Simulation summary

Q: What does a collision-limit estimate on ωB97M-V//PBE0-D3(BJ) give for the gas-phase reaction ZnMeCl → ZnMe + Cl (remark: not checked against measurements)?
A: The maximum possible log10 k∞ at 200 °C, k∞ in s⁻¹ is -33.9, the maximum possible log10 k∞ at 300 °C, k∞ in s⁻¹ is -25.1 and the maximum possible log10 k∞ at 400 °C, k∞ in s⁻¹ is -18.9.

Task: estimate the a collision-limit estimate on PBE0-D3(BJ) result for the gas-phase reaction Ge(nPr)Cl3 → GeCl3 + nPr (remark: not checked against measurements).
Answer: maximum possible log10 k∞ at 200 °C, k∞ in s⁻¹ -13.9, maximum possible log10 k∞ at 300 °C, k∞ in s⁻¹ -8.0 and maximum possible log10 k∞ at 400 °C, k∞ in s⁻¹ -3.8

Task: estimate the a collision-limit estimate on CCSD(T)//PBE0-D3(BJ) result for the gas-phase reaction LaCl2(SH) → LaCl2 + SH (remark: not checked against measurements).
Answer: maximum possible log10 k∞ at 200 °C, k∞ in s⁻¹ -25.6, maximum possible log10 k∞ at 300 °C, k∞ in s⁻¹ -18.2 and maximum possible log10 k∞ at 400 °C, k∞ in s⁻¹ -13.0

Task: estimate the a collision-limit estimate on PBE0-D3(BJ) result for the gas-phase reaction Ag(NMe2) → Ag + NMe2 (remark: not checked against measurements).
Answer: maximum possible log10 k∞ at 200 °C, k∞ in s⁻¹ 5.4, maximum possible log10 k∞ at 300 °C, k∞ in s⁻¹ 7.2 and maximum possible log10 k∞ at 400 °C, k∞ in s⁻¹ 8.6

Task: estimate the a collision-limit estimate on CCSD(T)//PBE0-D3(BJ) result for the gas-phase reaction SiH3(OH) → SiH3 + OH (remark: not checked against measurements).
Answer: maximum possible log10 k∞ at 200 °C, k∞ in s⁻¹ -38.9, maximum possible log10 k∞ at 300 °C, k∞ in s⁻¹ -29.1 and maximum possible log10 k∞ at 400 °C, k∞ in s⁻¹ -22.2

Task: estimate the a collision-limit estimate on ωB97M(2)//PBE0-D3(BJ) result for the gas-phase reaction Mg(SH)2 → Mg(SH) + SH (remark: not checked against measurements).
Answer: maximum possible log10 k∞ at 200 °C, k∞ in s⁻¹ -20.3, maximum possible log10 k∞ at 300 °C, k∞ in s⁻¹ -13.8 and maximum possible log10 k∞ at 400 °C, k∞ in s⁻¹ -9.2

Task: estimate the a collision-limit estimate on ωB97M(2)//PBE0-D3(BJ) result for the gas-phase reaction [Mg(iPr)2]2 → 2 Mg(iPr)2 (remark: not checked against measurements).
Answer: maximum possible log10 k∞ at 200 °C, k∞ in s⁻¹ 8.2, maximum possible log10 k∞ at 300 °C, k∞ in s⁻¹ 10.2 and maximum possible log10 k∞ at 400 °C, k∞ in s⁻¹ 11.6

Q: What does a collision-limit estimate on ωB97M-V//PBE0-D3(BJ) give for the gas-phase reaction CuBr → Cu + Br (remark: not checked against measurements)?
A: The maximum possible log10 k∞ at 200 °C, k∞ in s⁻¹ is -20.7, the maximum possible log10 k∞ at 300 °C, k∞ in s⁻¹ is -14.5 and the maximum possible log10 k∞ at 400 °C, k∞ in s⁻¹ is -10.2.

Q: What does a collision-limit estimate on ωB97M-V//PBE0-D3(BJ) give for the gas-phase reaction [YCl3]2 → 2 YCl3 (remark: not checked against measurements)?
A: The maximum possible log10 k∞ at 200 °C, k∞ in s⁻¹ is -4.7, the maximum possible log10 k∞ at 300 °C, k∞ in s⁻¹ is -0.6 and the maximum possible log10 k∞ at 400 °C, k∞ in s⁻¹ is 2.2.

Q: What does a collision-limit estimate on r2SCAN-D4//PBE0-D3(BJ) give for the gas-phase reaction [AlCl2Br]2 → 2 AlCl2Br (remark: not checked against measurements)?
A: The maximum possible log10 k∞ at 200 °C, k∞ in s⁻¹ is 5.3, the maximum possible log10 k∞ at 300 °C, k∞ in s⁻¹ is 7.7 and the maximum possible log10 k∞ at 400 °C, k∞ in s⁻¹ is 9.5.

Q: What does a collision-limit estimate on ωB97M-V//PBE0-D3(BJ) give for the gas-phase reaction ZrCl4(NMe3) → ZrCl4 + NMe3 (remark: not checked against measurements)?
A: The maximum possible log10 k∞ at 200 °C, k∞ in s⁻¹ is 7.4, the maximum possible log10 k∞ at 300 °C, k∞ in s⁻¹ is 9.4 and the maximum possible log10 k∞ at 400 °C, k∞ in s⁻¹ is 10.7.

Q: What does a collision-limit estimate on PBE0-D3(BJ) give for the gas-phase reaction PPhCl2 → PCl2 + Ph (remark: not checked against measurements)?
A: The maximum possible log10 k∞ at 200 °C, k∞ in s⁻¹ is -16.3, the maximum possible log10 k∞ at 300 °C, k∞ in s⁻¹ is -10.0 and the maximum possible log10 k∞ at 400 °C, k∞ in s⁻¹ is -5.7.

Q: What does a collision-limit estimate on ωB97M(2)//PBE0-D3(BJ) give for the gas-phase reaction GeEt2 → GeEt + Et (remark: not checked against measurements)?
A: The maximum possible log10 k∞ at 200 °C, k∞ in s⁻¹ is -9.0, the maximum possible log10 k∞ at 300 °C, k∞ in s⁻¹ is -4.0 and the maximum possible log10 k∞ at 400 °C, k∞ in s⁻¹ is -0.5.

Q: What does a collision-limit estimate on ωB97M-V//PBE0-D3(BJ) give for the gas-phase reaction Al(allyl)Cl2 → AlCl2 + allyl (remark: not checked against measurements)?
A: The maximum possible log10 k∞ at 200 °C, k∞ in s⁻¹ is -13.1, the maximum possible log10 k∞ at 300 °C, k∞ in s⁻¹ is -7.5 and the maximum possible log10 k∞ at 400 °C, k∞ in s⁻¹ is -3.7.

Q: What does a collision-limit estimate on CCSD(T)//PBE0-D3(BJ) give for the gas-phase reaction MoO2Cl2(OMe2) → MoO2Cl2 + Me2O (remark: not checked against measurements)?
A: The maximum possible log10 k∞ at 200 °C, k∞ in s⁻¹ is 12.3.

Q: What does a collision-limit estimate on CCSD(T)//PBE0-D3(BJ) give for the gas-phase reaction Ni(vtms)(CO)3 → Ni(vtms)(CO)2 + CO (vtms: vinyltrimethylsilane) (remark: not checked against measurements)?
A: The maximum possible log10 k∞ at 200 °C, k∞ in s⁻¹ is 9.4, the maximum possible log10 k∞ at 300 °C, k∞ in s⁻¹ is 10.9 and the maximum possible log10 k∞ at 400 °C, k∞ in s⁻¹ is 11.9.

Task: estimate the a collision-limit estimate on PBE0-D3(BJ) result for the gas-phase reaction [Be(OtBu)2]2 → 2 Be(OtBu)2 (remark: not checked against measurements).
Answer: maximum possible log10 k∞ at 200 °C, k∞ in s⁻¹ -3.5, maximum possible log10 k∞ at 300 °C, k∞ in s⁻¹ 1.0 and maximum possible log10 k∞ at 400 °C, k∞ in s⁻¹ 4.1

Task: estimate the a collision-limit estimate on PBE0-D3(BJ) result for the gas-phase reaction In(triaz) → In + triaz (triaz: 1,3-diisopropyltriazenido) (remark: not checked against measurements; spin-orbit coupling is treated only roughly).
Answer: maximum possible log10 k∞ at 200 °C, k∞ in s⁻¹ -14.9, maximum possible log10 k∞ at 300 °C, k∞ in s⁻¹ -9.3 and maximum possible log10 k∞ at 400 °C, k∞ in s⁻¹ -5.5

Task: estimate the a collision-limit estimate on r2SCAN-D4//PBE0-D3(BJ) result for the gas-phase reaction NbBr3 → NbBr2 + Br (remark: not checked against measurements).
Answer: maximum possible log10 k∞ at 200 °C, k∞ in s⁻¹ -24.1, maximum possible log10 k∞ at 300 °C, k∞ in s⁻¹ -17.1 and maximum possible log10 k∞ at 400 °C, k∞ in s⁻¹ -12.1

Task: estimate the a collision-limit estimate on ωB97M(2)//PBE0-D3(BJ) result for the gas-phase reaction SbCl2Br → SbCl2 + Br (remark: not checked against measurements).
Answer: maximum possible log10 k∞ at 200 °C, k∞ in s⁻¹ -13.8, maximum possible log10 k∞ at 300 °C, k∞ in s⁻¹ -8.5 and maximum possible log10 k∞ at 400 °C, k∞ in s⁻¹ -4.8

Q: What does a collision-limit estimate on ωB97M-V//PBE0-D3(BJ) give for the gas-phase reaction TiCl3(acac) → TiCl3 + acac (acac: acetylacetonato) (remark: not checked against measurements; unsure, as CCSD(T) disagrees)?
A: The maximum possible log10 k∞ at 200 °C, k∞ in s⁻¹ is -17.5, the maximum possible log10 k∞ at 300 °C, k∞ in s⁻¹ is -10.9 and the maximum possible log10 k∞ at 400 °C, k∞ in s⁻¹ is -6.2.

Q: What does a collision-limit estimate on ωB97M(2)//PBE0-D3(BJ) give for the gas-phase reaction Ti(OSiMe3)4 → Ti(OSiMe3)3 + OSiMe3 (remark: not checked against measurements)?
A: The maximum possible log10 k∞ at 200 °C, k∞ in s⁻¹ is -31.8, the maximum possible log10 k∞ at 300 °C, k∞ in s⁻¹ is -22.3 and the maximum possible log10 k∞ at 400 °C, k∞ in s⁻¹ is -15.6.

Task: estimate the a collision-limit estimate on ωB97M-V//PBE0-D3(BJ) result for the gas-phase reaction ZnCl(hfac) → ZnCl + hfac (hfac: hexafluoroacetylacetonato) (remark: not checked against measurements).
Answer: maximum possible log10 k∞ at 200 °C, k∞ in s⁻¹ -25.7, maximum possible log10 k∞ at 300 °C, k∞ in s⁻¹ -17.7 and maximum possible log10 k∞ at 400 °C, k∞ in s⁻¹ -12.2

Q: What does a collision-limit estimate on CCSD(T)//PBE0-D3(BJ) give for the gas-phase reaction TiCl3(NSi2H6) → TiCl3 + NSi2H6 (NSi2H6: disilylamido) (remark: not checked against measurements)?
A: The maximum possible log10 k∞ at 200 °C, k∞ in s⁻¹ is -22.6, the maximum possible log10 k∞ at 300 °C, k∞ in s⁻¹ is -15.2 and the maximum possible log10 k∞ at 400 °C, k∞ in s⁻¹ is -10.1.